{"compound": "trigonal Al6Cu2CoRh", "space_group": "P3m1", "method": "HSE06 hybrid DFT", "N(E) within ~0.4 eV of E_F [states/eV per atom]": 0.254}